Simulation summary

Compound & Space group & Functional & Atomic volume [Å³ per atom] \\
\hline
Cu2HgIn2S5 & Cm & r²SCAN+rVV10 & 21.8 \\